Calculated properties

compound; theory; remark; relative electronic energy of the singlet TS for step 2 of 2 (separated reactants taken as zero) [kJ/mol]
vapor-phase SiCl2 insertion into a bond of AlF3 producing Al(SiCl2F)F2; PW6B95-D3(BJ) on a saddle from the learned potential OrbMol-v2; "not checked against measurements; DFT didn't confirm this saddle"; -67.6